{"compound": "NiAu2Zn", "space_group": "#119", "method": "r2SCAN", "electron-phonon resistivity at 300 K [uOhm cm]": 6.0}
{"compound": "TiMo", "space_group": "#74", "method": "r2SCAN", "electron-phonon resistivity at 300 K [uOhm cm]": 30.1}
{"compound": "Ta7Ir", "space_group": "#200", "method": "r2SCAN", "electron-phonon resistivity at 300 K [uOhm cm]": 53.8}
{"compound": "TaPt2", "space_group": "#71", "method": "PBEsol", "electron-phonon resistivity at 300 K [uOhm cm]": 12.0}
{"compound": "LaYSn2", "space_group": "#38", "method": "r2SCAN", "electron-phonon resistivity at 300 K [uOhm cm]": 54.9}
{"compound": "NbRhIr2", "space_group": "#123", "system": "at the lattice parameters of NbRhCo2", "method": "PBEsol", "electron-phonon resistivity at 300 K [uOhm cm]": 3.9}
{"compound": "BaZn2AlSn", "space_group": "#107", "method": "PBEsol", "electron-phonon resistivity at 300 K [uOhm cm]": 25.2}
{"compound": "Ag7Al", "space_group": "Fm-3m", "method": "PBEsol", "electron-phonon resistivity at 300 K [uOhm cm]": 4.6}
{"compound": "NbNi6Si", "space_group": "#187", "system": "at the lattice parameters of NbNi6Ga", "method": "PBEsol", "electron-phonon resistivity at 300 K [uOhm cm]": 20.6}
{"compound": "IrGaO4", "space_group": "#109", "method": "PBEsol", "remark": "doubtful", "electron-phonon resistivity at 300 K [uOhm cm]": 38.3}
{"compound": "Y3ZnNiCuAl3", "space_group": "#174", "method": "PBEsol", "electron-phonon resistivity at 300 K [uOhm cm]": 46.9}
{"compound": "CaTi2N3", "space_group": "#71", "method": "r2SCAN", "electron-phonon resistivity at 300 K [uOhm cm]": 48.1}